First-principles data

r2SCAN+rVV10 gives Y/W co-doped tetragonal HfO2 (P42/nmc) with 12.5% Y and 6.25% W on the cation sites (fully relaxed, single Hf26Y4W2O64 SQS) (remark: the tetragonal cell is distorted, and is tetragonal only on average) a mean Bader charge of Y of 2.26 e, a mean Bader charge of Hf of 2.74 e, a mean Bader charge of W of 3.13 e and a mean Bader charge of O of -1.35 e.

r2SCAN+rVV10 predicts that Y:ZrO2 in the antipolar Pbca phase, 12.5 cation% Y, with compensating V_O on 3.12% of O sites (film constrained in plane to the (111) net of the polar phase, biaxially strained by +2%, own lowest-energy orientation, alloy modeled by one Zr28Y4O62 SQS) has a mean Bader charge of Y of 2.25 e, a mean Bader charge of Zr of 2.68 e and a mean Bader charge of O of -1.36 e.